Within PBE, Pb2HfZrO6 [P4mm] (superlattice period 1 + 1) is found to have a computed band gap of 2.20 eV.
Within HSE06@PBE, Cs2PtC2 [P-3m1] is found to have a computed band gap of 2.04 eV.
Within HSE06@PBE, InAlO3 [R3c] is found to have a computed band gap of 3.81 eV.
MgCdZn2O4 [P-4m2] (superlattice period 1 + 1) was studied in HSE06@PBE, where its computed band gap equals 2.30 eV.
Within PBE+D3(BJ), a sheet of VS2 (vanadium disulfide) (bilayer, 180° twist, S on top of S) is found to have a computed band gap of 0.00 eV.
Within r2SCAN+D3(BJ), a sheet of SnS2 (tin disulfide) (2L, parallel orientation, S eclipsing S) is found to have a computed band gap of 1.80 eV.
Within HSE06@PBE, a sheet of PbSe (lead selenide) (two monolayers stacked with a 180° twist, lead over hollow sites) is found to have a computed band gap of 0.85 eV.
Y2In [P63/mmc] was studied in PBEsol, where its computed band gap equals 0.00 eV.